Within MS1, Ba2ZnCu (P4/mmm) (on the lattice of Ba2AuCu) is found to have a mean density of states in a window of roughly ±0.2 eV centred on E<sub>F</sub> of 1.096 states/eV per atom.
Within TM, Mo<sub>2</sub>NbSiC<sub>4</sub> (P3m1) is found to have a mean density of states in a window of roughly ±0.2 eV centred on E<sub>F</sub> of 0.124 states/eV per atom.
Ta7Al (Cmmm) was studied in BLYP (remark: doubtful: the average over energy may be far from the value at the Fermi level itself, and can even change the other way), where its mean density of states in a window of roughly ±0.2 eV centred on E<sub>F</sub> equals 1.048 states/eV per atom.
Within MS2, YLaSeS (R3m) is found to have a mean density of states in a window of roughly ±0.2 eV centred on E<sub>F</sub> of 0.433 states/eV per atom and an average v<sub>F</sub> of 4.998 10⁵ m/s.
Nb<sub>3</sub>HfN<sub>4</sub> (Pmm2) was studied in hybrid DFT (HSE06), where its mean density of states in a window of roughly ±0.2 eV centred on E<sub>F</sub> equals 0.319 states/eV per atom.
Within DFT (LDA), CaZnSn (P63/mmc) is found to have a mean density of states in a window of roughly ±0.2 eV centred on E<sub>F</sub> of 0.215 states/eV per atom.
Cu<sub>2</sub>ZrLaSb<sub>2</sub> (P-3m1) was studied in hybrid DFT (HSE06) (remark: doubtful: the average over energy may be far from the value at the Fermi level itself, and can even change the other way), where its mean density of states in a window of roughly ±0.2 eV centred on E<sub>F</sub> equals 0.354 states/eV per atom.
Within DFT (r2SCAN), Au<sub>3</sub>Mo<sub>2</sub>Mg (P4/mmm) is found to have a mean density of states in a window of roughly ±0.2 eV centred on E<sub>F</sub> of 0.623 states/eV per atom, a directionally averaged bare plasma frequency of 5.920 eV, a Drude plasma frequency for light polarized in the basal plane of 6.834 eV, a Drude plasma energy ħω_p along the c axis of 3.427 eV, a directionally averaged resistivity–mean free path product of 8.918 10⁻¹⁶ Ω m² and a ρλ figure of merit for basal-plane transport of 6.710 10⁻¹⁶ Ω m².
Within hybrid DFT (HSE06), Mo<sub>4</sub>Ta (R-3m) is found to have a mean density of states in a window of roughly ±0.2 eV centred on E<sub>F</sub> of 0.390 states/eV per atom.
Within hybrid DFT (HSE06), W<sub>5</sub>Sc (Cmmm) is found to have a mean density of states in a window of roughly ±0.2 eV centred on E<sub>F</sub> of 0.519 states/eV per atom, a Hill-averaged shear modulus G<sub>H</sub> of 79.63 GPa, a polycrystalline Young's modulus (Hill) of 216.2 GPa, a VRH Poisson's ratio of 0.358, a polycrystalline longitudinal sound velocity of 4.689 km/s and a transverse elastic wave velocity in the polycrystal of 2.207 km/s.
Within AM05, Al<sub>3</sub>Cu<sub>2</sub>Sc (P6/mmm) is found to have a mean density of states in a window of roughly ±0.2 eV centred on E<sub>F</sub> of 0.291 states/eV per atom.
Al<sub>3</sub>In<sub>2</sub>IrSc<sub>3</sub> (P-62m) was studied in TM, where its mean density of states in a window of roughly ±0.2 eV centred on E<sub>F</sub> equals 0.383 states/eV per atom.